compound & symmetry & functional & remark & CBM effective mass [m_e] \\
\hline
B$_{4}$P$_{2}$AsSb & P$\bar{4}$m2 & optB88-vdW & - & 0.32 \\
PdRb$_{2}$Cl$_{3}$Br & Amm2 & DFT-PBEsol & doubtful & 1.03 \\